Calculated properties

Crystal, Space group, Case, Functional, Result
ZnMn2Se4 (zinc manganese selenide), No. 227, "(1 0 0) facet, top layer half a plane of Zn, then 2 Se", DFT-r2SCAN, mean surface energy γ 0.45 J m⁻²; mean surface stress (f_xx + f_yy)/2 (tension positive) 1.6 N/m
Sr3Sn2O7 (strontium tin oxide), No. 63, "(1 1 1) facet, top layer O, then 2 Sr and, on the other side, top layer O, then Sr", DFT-r2SCAN, mean surface energy γ 1.19 J m⁻²; occupied surface-state level above the bulk VBM 0.35 eV; energy of the lowest unoccupied surface state below the CBM 0.64 eV; mean surface stress (f_xx + f_yy)/2 (tension positive) 0.5 N/m
Ca-Cu-Al compound CaCu4Al8, No. 139, "(1 0 1) facet, top layer half a plane of Al, then Al and Cu2Al2 and, on the other side, top layer half a plane of Al, then CaCu2Al2", DFT-r2SCAN, mean surface energy γ 1.26 J m⁻²; mean surface stress (f_xx + f_yy)/2 (tension positive) 1.5 N/m
Nb3S5 (niobium sulfide), No. 1, "(0 0 1) facet, top layer S, then S, Nb, S, S, Nb and 2 S and, on the other side, top layer Nb, then S", DFT-r2SCAN, mean surface energy γ 1.06 J m⁻²; mean surface stress (f_xx + f_yy)/2 (tension positive) 0.1 N/m
Sc-Ni-Pt-Zn compound Sc4NiPt2Zn, No. 166, "(0001) facet, top layer Zn, then Sc and, on the other side, top layer Sc, then Pt", DFT-r2SCAN, mean surface energy γ 1.42 J m⁻²; mean surface stress (f_xx + f_yy)/2 (tension positive) 1.7 N/m
LaCuZnP2 (lanthanum copper zinc phosphide), No. 156, "(10-13) facet, top layer ZnP, then La and, on the other side, top layer P, then Cu", DFT-r2SCAN, mean surface energy γ 0.76 J m⁻²; mean surface stress (f_xx + f_yy)/2 (tension positive) 0.0 N/m
Mg2HgSe3, Cc, "(101) surface, ending in Mg2HgSe3 over Mg2HgSe3", r²SCAN+rVV10, mean surface energy γ 0.52 J m⁻²; mean surface stress (f_xx + f_yy)/2 (tension positive) 0.2 N/m
YPt3B (yttrium platinum boride), No. 99, "(1 0 0) facet, top layer YPt, then Pt2B and, on the other side, top layer Pt2B, then YPt", DFT-r2SCAN, mean surface energy γ 1.91 J m⁻²; mean surface stress (f_xx + f_yy)/2 (tension positive) 2.5 N/m
Ag3FeF8 (silver iron fluoride), No. 1, "(0 1 0) facet, top layer 2 F, then 2 Ag and, on the other side, top layer F, then F and Fe", DFT-r2SCAN, mean surface energy γ 0.34 J m⁻²; mean surface stress (f_xx + f_yy)/2 (tension positive) 0.9 N/m
Nb-Be compound NbBe12, No. 139, "(1 1 0) facet, top layer 2 Be, then 2 Be and 2 Be and, on the other side, top layer 2 Be, then 2 Be and NbBe2", DFT-r2SCAN, mean surface energy γ 2.56 J m⁻²; mean surface stress (f_xx + f_yy)/2 (tension positive) 2.4 N/m
Tm-Ni-Al compound Tm3Ni6Al2, No. 229, "(2 1 1) facet, top layer Tm, then Ni (out of 3 Ni), Ni6Al (out of Ni6Al2) and 2 Tm and, on the other side, top layer Al (out of Ni6Al2), then 2 Tm, 2 Ni (out of 3 Ni) and 2 Al", DFT-r2SCAN, mean surface energy γ 1.89 J m⁻²; mean surface stress (f_xx + f_yy)/2 (tension positive) 0.8 N/m
Cr-Mn-Ir compound CrMnIr2, No. 123, "(0 0 1) facet, top layer CrMn, then 2 Ir and, on the other side, top layer 2 Ir, then CrMn", DFT-r2SCAN, mean surface energy γ 2.76 J m⁻²; mean surface stress (f_xx + f_yy)/2 (tension positive) 1.2 N/m
Y-Au-Al compound YAuAl3, No. 107, "(0 0 1) facet, top layer Y, then Al and, on the other side, top layer Au, then 2 Al", DFT-r2SCAN, mean surface energy γ 1.54 J m⁻²; mean surface stress (f_xx + f_yy)/2 (tension positive) -0.7 N/m
Cu4NiSi2S7, P1, "(-111) surface, ending in Cu over S and SiS and, on the other side, ending in S over Ni", DFT-r2SCAN, mean surface energy γ 0.59 J m⁻²; mean surface stress (f_xx + f_yy)/2 (tension positive) 0.2 N/m
WMo3, Fm-3m, "(111) surface, ending in Mo over Mo and W and, on the other side, ending in Mo over W", DFT-r2SCAN, mean surface energy γ 3.33 J m⁻²; mean surface stress (f_xx + f_yy)/2 (tension positive) 2.2 N/m
Ti-Mn-Fe compound Ti2MnFe, No. 225, "(1 0 0) facet, top layer 2 Ti, then MnFe and, on the other side, top layer MnFe, then 2 Ti", DFT-r2SCAN, mean surface energy γ 1.94 J m⁻²; mean surface stress (f_xx + f_yy)/2 (tension positive) 1.8 N/m
Hf3TiSb2, Immm, "(011) surface, ending in Sb over Ti and, on the other side, ending in Hf over Hf and Hf", DFT-r2SCAN, mean surface energy γ 1.68 J m⁻²; mean surface stress (f_xx + f_yy)/2 (tension positive) 2.1 N/m
La4AlSi3, Pmm2, "(001) surface, ending in La over Si and Al and, on the other side, ending in La over Si, Si, La and La", DFT-r2SCAN, mean surface energy γ 0.67 J m⁻²; mean surface stress (f_xx + f_yy)/2 (tension positive) 1.3 N/m
Sm-Pt-In compound SmPt4In, No. 216, "(1 1 1) facet, top layer half a plane of In, then Pt and, on the other side, top layer half a plane of In, then 3 Pt", DFT-r2SCAN, mean surface energy γ 1.39 J m⁻²; mean surface stress (f_xx + f_yy)/2 (tension positive) 1.7 N/m
SrNiC2 (strontium nickel carbide), No. 38, "(1 0 2) facet, top layer Ni, then Sr and, on the other side, top layer 2 C, then Sr", DFT-r2SCAN, mean surface energy γ 0.94 J m⁻²; mean surface stress (f_xx + f_yy)/2 (tension positive) -1.0 N/m
beta-GaNi (1 1 1), -, "top layer Ni, then Ga and, on the other side, top layer Ga, then Ni", DFT-r2SCAN, mean surface energy γ 1.56 J m⁻²; mean surface stress (f_xx + f_yy)/2 (tension positive) 2.9 N/m
Ti-Cu-Sn compound TiCuSn, No. 186, "(0001) facet, top layer Ti, then Cu and, on the other side, top layer Sn, then Cu", DFT-r2SCAN, mean surface energy γ 1.41 J m⁻²; mean surface stress (f_xx + f_yy)/2 (tension positive) 0.6 N/m
AlB2-type scandium diboride (10-10), No. 191, "top layer Sc, then B and, on the other side, top layer B, then B", DFT-r2SCAN, mean surface energy γ 3.33 J m⁻²; mean surface stress (f_xx + f_yy)/2 (tension positive) 0.2 N/m
nowackiite (As4Cu6S12Zn3), -, "(01-12) facet, top layer AsS, then AsS and Cu and, on the other side, top layer CuS, then CuS and Zn", DFT-r2SCAN, mean surface energy γ 0.47 J m⁻²; mean surface stress (f_xx + f_yy)/2 (tension positive) 0.5 N/m